Simulation summary

Within r²SCAN, a Zn atom (bonded to 4 O; to 5 O without the defect; 3.59 Å from the defect) at an O vacancy (charge +2; the missing O was bonded to 2 In and 2 Zn; nearest metals In at 2.4 Å, In at 2.4 Å, Zn at 2.5 Å, Zn at 2.5 Å and Zn at 2.8 Å) in amorphous In-Zn oxide (In:Zn = 1:2) (remark: not checked against measurements; a learned potential made the glass; includes a lasting rearrangement of the glass; without the cell's charged background, about 0.2 eV higher per unit of positive charge; with the core hole its sign may differ) is found to have a Zn 1s binding energy shift without final-state effects, relative to the Zn average in the defect-free film of -0.50 eV and a defect-induced initial-state shift in the Zn 1s binding energy of the same atom of 0.10 eV.

An O atom (neighbours Ga at 1.90 Å (which has 4 O), Zn at 1.97 Å (4 O), Zn at 2.03 Å (3 O), In at 2.17 Å (5 O); 2.61 Å from the defect) at an O vacancy (charge 0; the missing O was bonded to 1 Ga and 3 Zn; nearest metals Ga at 1.6 Å, Zn at 1.7 Å, Zn at 1.8 Å, Zn at 2.7 Å and Zn at 3.0 Å) in amorphous multicomponent oxide with In, Ga and Zn cations in a mole ratio of 1:3:6 was studied in r²SCAN (remark: such values missed their lab check; a learned potential made the glass), where its NQCC C_Q for ¹⁷O equals 2.13 MHz and its η (EFG) equals 0.12.